Compound; Symmetry; System; Method; Density of states N(E) averaged over approximately EF ± 0.2 eV [states/eV per atom]
NiPtLa2N; P4/mmm; -; optB86b-vdW; 0.793
AlZr4AsN2; P-6m2; in the unit cell of Ti4AlAsN2; AM05; 0.315
AuCaSi2; P63/mmc; -; PBEsol; 0.315
CuNi4La; F-43m; -; revTPSS; 1.073